PET-OMat-S (machine-learned potential) predicts that Cu₂Sc₃Mg₃ [P6̄2m] has an enthalpy of formation of -0.13 eV per atom.

DFT-LDA predicts that ZnMnSi [P4/nmm] (remark: not the ground state) has a net spin moment of 0.53 μB/atom.

PET-MAD-S 1.6 (machine-learned potential) predicts that TiZrSi [P4/nmm] (remark: without LO-TO splitting) has a maximum zone-center phonon frequency (no LO-TO splitting) of 330 cm-1.

rev-vdW-DF2 gives AsO₂ [Im3̄m] a lowest zone-centre optic mode frequency (negative when imaginary) of 98.58 cm-1.

DFT (PBEsol) gives Ta₃HfCN₃ [Pm3̄m] a density of 14.90 g/cc, a mean nearest-neighbour distance of 2.210 angstrom, a length of lattice vector a of 4.421 angstrom and a mean distance between the tantalum site and the 6 closest atoms of 2.210 angstrom.

r2SCAN meta-GGA gives ordered Ba₀.₅Sr₀.₅Au₂ [Immm] an electronic density of states near the Fermi level (within about 0.2 eV) of 0.288 states/eV per atom.

TM gives Ru₃W [Pmmn] an electronic density of states near the Fermi level (within about 0.2 eV) of 0.994 states/eV per atom.

r2SCAN meta-GGA gives ordered Sr₀.₅Ca₁.₅Pt₂Ga [C2] a calculated energy gap of 0.00 eV.